{"compound": "adsorbate-free W(110)", "system": "surface W atom (bonded to 10 W, and to O and C of the adsorbate; 0.2 Å above the adsorbate-free surface's top heavy atom) beside intact adsorbed CO2, at a coverage of 0.88/nm²", "method": "PBEsol ΔSCF on r²SCAN+rVV10 geometries", "remark": "its lab check passed, but had no case like this; at best metastable, as a reacted form is lower", "W 4f7/2 core-level binding energy relative to EF (calibrated against one experimental peak) [eV]": 31.58, "EB(W 4f7/2) − EB(substrate W 4f7/2) [eV]": 0.19}